First-principles data

LaRhPdP2 [P4/nmm] was studied in PET-OMAD-S (machine-learned potential), where its second-order elastic constant C44 equals 59.63 GPa, its νH equals 0.337, its polycrystalline longitudinal elastic wave velocity vl equals 5.140 km s⁻¹, its vt (polycrystal) equals 2.551 km s⁻¹ and its Debye temperature from elastic wave velocities equals 331.3 K. InSnO2 [C2/m] was studied in MACE-MPA-0 (machine-learned potential), where its second-order elastic constant C44 equals 32.65 GPa, its νH equals 0.317, its polycrystalline longitudinal elastic wave velocity vl equals 4.894 km s⁻¹, its vt (polycrystal) equals 2.534 km s⁻¹ and its Debye temperature from elastic wave velocities equals 332.6 K. Rb2SrCr2O8 [R-3m] was studied in PBEsol, where its second-order elastic constant C44 equals 18.28 GPa, its frequency of the highest optical mode at Γ in the computed cell equals 965.1 cm⁻¹, its νH equals 0.333, its polycrystalline longitudinal elastic wave velocity vl equals 3.871 km s⁻¹, its vt (polycrystal) equals 1.936 km s⁻¹ and its Debye temperature from elastic wave velocities equals 258.2 K. Sr3Ni [P6322] was studied in PBEsol, where its second-order elastic constant C44 equals 12.03 GPa, its νH equals 0.241, its polycrystalline longitudinal elastic wave velocity vl equals 3.211 km s⁻¹, its vt (polycrystal) equals 1.876 km s⁻¹ and its Debye temperature from elastic wave velocities equals 183.1 K. Within MACE-MPA-0 (machine-learned potential), TiV2C2 [R-3m] is found to have a second-order elastic constant C44 of 100.7 GPa, a νH of 0.290, a polycrystalline longitudinal elastic wave velocity vl of 8.954 km s⁻¹, a vt (polycrystal) of 4.868 km s⁻¹ and a Debye temperature from elastic wave velocities of 734.7 K. Within MACE-MPA-0 (machine-learned potential), BaCa3Sb2O [I4mm] is found to have a second-order elastic constant C44 of 17.96 GPa, a frequency of the highest optical mode at Γ in the computed cell of 274.3 cm⁻¹, a νH of 0.244, a polycrystalline longitudinal elastic wave velocity vl of 4.124 km s⁻¹, a vt (polycrystal) of 2.398 km s⁻¹ and a Debye temperature from elastic wave velocities of 258.9 K. Hf3Ti4C2N5 [R3m] was studied in PET-OMat-S (machine-learned potential), where its second-order elastic constant C44 equals 170.0 GPa and its νH equals 0.233. WMoPd4 [P4/mmm] was studied in PET-OMat-S (machine-learned potential), where its second-order elastic constant C44 equals 102.2 GPa, its νH equals 0.313, its polycrystalline longitudinal elastic wave velocity vl equals 4.879 km s⁻¹, its vt (polycrystal) equals 2.547 km s⁻¹ and its Debye temperature from elastic wave velocities equals 341.7 K.